Calculated properties

Compound, Symmetry, System, Functional, Remark, Formation energy [eV]
monoclinic silver bismuth tungstate (AgBiW2O8), C2/m, "neutral Bi interstitial (Bi_i), 24 atoms per supercell, pure elements as reference", DFT (PBEsol), -, 2.94
orthorhombic CGeRu2Y, Cmcm, "neutral C interstitial (C_i), 30 atoms per supercell, pure elements as reference", DFT (r2SCAN), -, 1.61
orthorhombic Ga5In3P8, Amm2, "neutral vacant Ga site (Va_Ga) (site 2 of 3), 32 atoms per supercell, pure elements as reference", r²SCAN+D4, -, 4.67
tetragonal Ag2La5Zn, I4/mcm, "neutral La-on-Ag antisite defect (La_Ag), 32 atoms per supercell, pure elements as reference", DFT (r2SCAN), -, 0.69
tetragonal CrMo4, I4/m, "neutral Mo-on-Cr antisite defect (Mo_Cr), 25-atom host supercell, Mo-rich regime", PET-OMat-S (machine-learned potential), -, 0.09
trigonal Al3As2B3P4, P3m1, "neutral As-on-B antisite defect (As_B) (next to 3 As and 1 P), 48 atoms per supercell, pure elements as reference", DFT (r2SCAN), doubtful, 2.09
monoclinic Hf3N8Nb2Zr3, C2/m, "neutral vacant N site (Va_N) (site 3 of 4), 48 atoms per supercell, pure elements as reference", r²SCAN+SOC, doubtful: it includes the strain energy of another functional's geometry, 3.65
tetragonal KNaNbO5Sm, P4/nmm, "neutral Na-on-K antisite defect (Na_K), 36 atoms per supercell, pure elements as reference", SCAN+rVV10, doubtful: it includes the strain energy of another functional's geometry, 0.18
triclinic CdSeTeZn, P1, "neutral vacant Zn site (Va_Zn) (site 1 of 4), 32 atoms per supercell, pure elements as reference", DFT (PBEsol), -, 2.17
orthorhombic Ge2IrNi3, Pmc21, "neutral vacant Ni site (Va_Ni) (4-fold site), 24 atoms per supercell, pure elements as reference", DFT (PBEsol), -, 0.62
monoclinic AlSbSe4, C2/m, "neutral vacant Al site (Va_Al), 36 atoms per supercell, pure elements as reference", SevenNet-0 (machine-learned potential), doubtful: it includes the strain energy of another functional's geometry, 2.97
HfCoIn5, P4/mmm, "neutral In vacancy (12-fold site), 28-atom cell, from the pure elements", DFT (r2SCAN), -, 0.15
monoclinic C2Hf3N2Ti, C2/m, "neutral N interstitial (N_i), 48 atoms per supercell, pure elements as reference", DFT (PBEsol), -, 3.20
tetragonal CInScTi2, P4/mmm, "neutral C interstitial (C_i), 30 atoms per supercell, pure elements as reference", r²SCAN-L, doubtful: it includes the strain energy of another functional's geometry, -0.59
orthorhombic As3CsMg2Zn2, Pmmm, "neutral vacant Mg site (Va_Mg), 32 atoms per supercell, pure elements as reference", SevenNet-l3i5 (machine-learned potential), -, 1.77
trigonal NbS5Se3W3, P3m1, "neutral vacant S site (Va_S) (site 2 of 5), 36 atoms per supercell, pure elements as reference", rev-vdW-DF2, -, 3.69
orthorhombic InLaPo2, Amm2, "neutral In-on-La antisite defect (In_La), 24 atoms per supercell, pure elements as reference", DFT (r2SCAN), -, 4.02
tetragonal AgLa4Mg3, P4/mmm, "neutral La interstitial (La_i), 32 atoms per supercell, pure elements as reference", DFT (LDA), doubtful: it includes the strain energy of another functional's geometry, 1.93
K2NaInI4, P2/m, "neutral K vacancy (site 1 of 2), 32-atom cell, from the pure elements", DFT (LDA), doubtful: it includes the strain energy of another functional's geometry, 3.33
hexagonal CuGe2La2Pd, P-6m2, "neutral Pd interstitial (Pd_i), 24 atoms per supercell, pure elements as reference", hybrid DFT (HSE06), doubtful: it includes the strain energy of another functional's geometry, 0.39
orthorhombic Al2As7Ga5, Imm2, "neutral vacant Ga site (Va_Ga) (site 1 of 3), 28 atoms per supercell, pure elements as reference", DFT (LDA), doubtful: it includes the strain energy of another functional's geometry, 3.52
triclinic Cl5InLa4, P-1, "neutral vacant La site (Va_La) (next to 4 Cl and 2 In), 30 atoms per supercell, pure elements as reference", DFT (PBEsol), -, 1.41
Ba3Mg2In7, C2/m, "neutral In vacancy (6-fold site), 36-atom cell, from the pure elements", DFT (r2SCAN), -, 1.24
monoclinic AsSb3Te3, C2/m, "neutral Te-on-Sb antisite defect (Te_Sb) (site 3 of 3), 42 atoms per supercell, pure elements as reference", r²SCAN+D3(BJ)+SOC, doubtful: it includes the strain energy of another functional's geometry, 1.02
Ga2STe2, Imm2, "neutral S-on-Te antisite, 35-atom cell, from the pure elements", hybrid DFT (HSE06), doubtful: it includes the strain energy of another functional's geometry, -0.44
rhombohedral B2PSb, R3m, "neutral vacant Sb site (Va_Sb) (site 1 of 2), 32 atoms per supercell, pure elements as reference", DFT (r2SCAN), -, 4.08
Ag2Cu, P-3m1, "neutral Ag-on-Cu antisite (12-fold site), 36-atom cell, Cu-rich", SOGGA, doubtful: it includes the strain energy of another functional's geometry, -0.41
SrNiH6, R-3m, "neutral Sr vacancy, 32-atom cell, from the pure elements", DFT (r2SCAN), -, 9.13
orthorhombic Ge2Si, Pmm2, "neutral vacant Si site (Va_Si) (site 3 of 4), 48-atom host supercell, Si-rich regime", PET-MAD-S 1.6 (machine-learned potential), -, 3.21
MgTi4O8, I-4m2, "neutral Mg-on-Ti antisite, 26-atom cell, from the pure elements", DFT (PBEsol), -, 0.50
monoclinic C4NZr5, C2/m, "neutral vacant Zr site (Va_Zr) (site 3 of 3), 30 atoms per supercell, pure elements as reference", DFT (PBEsol), doubtful: it relaxed to a cell whose proportions differ from the given one's by over 8%, 9.29
Ca3Cu2O5, Immm, "neutral O interstitial, 50-atom cell, from the pure elements", r²SCAN-L, doubtful: it includes the strain energy of another functional's geometry, 0.37